First-principles data

Crystal & Symmetry & System & Functional & Remark & Calculated bandgap [eV] & experimental value \\
\hline
VCo$_{2}$Zn & P4/mmm & +3% [110]/[001] shear strain & r2SCAN meta-GGA & - & 0.00 & - \\
Mg$_{4}$ZnSe$_{5}$ & R3m & - & GGA-PBEsol & - & 1.88 & - \\
AgAuSn$_{8}$ & C222 & +2% isotropic strain within the (100) plane & GGA-PBEsol & - & 0.00 & - \\
Sc2HfAu & P4/mmm & on the lattice of Sc2HfCu & r2SCAN meta-GGA & - & 0.00 & - \\
ZrTaSnS$_{6}$ & P3m1 & - & vdW-DF-cx & - & 0.00 & - \\
Al$_{3}$BP$_{4}$ & R3m & fixed Al$_{3}$BAs$_{4}$ cell & HSE06 hybrid DFT & - & 1.56 & - \\
LaYLuF$_{3}$Br$_{6}$ & Cm & - & rev-vdW-DF2 & - & 3.45 & - \\
Sc2AlN3 & Pmmm & - & HSE06 hybrid DFT & - & 1.47 & - \\
ZrFeIrIn & F$\bar{4}$3m & - & HSE06 hybrid DFT & - & 1.00 & - \\
EuAg$_{5}$ & F$\bar{4}$3m & - & PBEsol+U & - & 0.00 & - \\
Fe$_{2}$O$_{5}$ & C2/m & - & HSE06 hybrid DFT & not the ground state & 0.00 & - \\
Li2AgBiBr6 & R3 & +3% biaxial strain in the (0001) plane & HSE06 hybrid DFT & - & 3.57 & - \\
Mg$_{2}$SiSe$_{4}$ & I$\bar{4}$2m & - & MS-PBEl & - & 3.32 & - \\
FrICl2 & R-3m & - & MS0 & - & 2.85 & - \\
InAlSb2 & Pmmn & - & optB86b-vdW & - & 0.00 & - \\
ZnHg3S4 & I-42m & - & DFT-LDA & - & 0.00 & - \\
LaYPtCu & Amm2 & fixed LaYPtPd cell & HSEsol & - & 0.00 & - \\
Sr$_{2}$Au$_{2}$ZnSi$_{5}$ & Amm2 & +0.5% strain applied along the [100] axis & r2SCAN+SOC & - & 0.00 & - \\
Sc$_{4}$AlN$_{5}$ & I4/m & - & DFT-LDA & - & 0.20 & - \\
GeSi$_{2}$ & I4$_{1}$/amd & - & WC & - & 0.38 & - \\
Ti$_{2}$IrSi$_{2}$ & Immm & - & HISS & - & 0.00 & - \\
WTiSe$_{3}$Te & P3m1 & -4.5% isotropic strain within the (0001) plane & HSE06+D3(BJ) & - & 0.00 & - \\
Mo2RuIr5Al4 & I4/mmm & +1.6% uniaxial strain along [100] & HSE06 hybrid DFT & - & 0.00 & - \\
AgAu$_{2}$PS$_{4}$ & I$\bar{4}$2m & - & GGA-PBEsol & doubtful: the gap is so narrow that the bands may be crossed or inverted & 0.10 & - \\
TiPt2Ni & I4/mmm & - & HSE06 hybrid DFT & - & 0.00 & - \\
Ti$_{3}$Rh & Cmcm & - & GGA-PBEsol & - & 0.00 & - \\
LaMo$_{2}$Si$_{2}$C & P4/mmm & +2.4% strain applied along the [110] axis & GGA-PBEsol & - & 0.00 & - \\
Ca$_{2}$MgN$_{2}$ & C2/m & -0.5% isotropic strain within the (001) plane & AM05 & - & 0.17 & - \\
wurtzite SiGe & P6$_{3}$mc & +1.2% isotropic strain within the (0001) plane & HSE06 hybrid DFT & - & 0.92 & Si0.5Ge0.5 (alloy, amorphous): optical gap = 1.45 eV (film, hydrogenated a-Si,Ge:H, about 50 at.% Ge, glow discharge, Tauc plot) \\
half-Heusler lithium zinc phosphide & - & - & r2SCAN meta-GGA & - & 1.59 & band gap = 2.04 eV (half-Heusler) \\
Li$_{4}$BaBi$_{2}$ & R$\bar{3}$m & - & r2SCANh & - & 1.13 & - \\
theta-tantalum nitride & P$\bar{6}$m2 & +0.75% isotropic strain within the (10$\bar{1}$0) plane & MS-B86bl & - & 0.00 & unstrained TaN (ε, hexagonal, P-62m): band gap = 0 eV (a metal, no gap) \\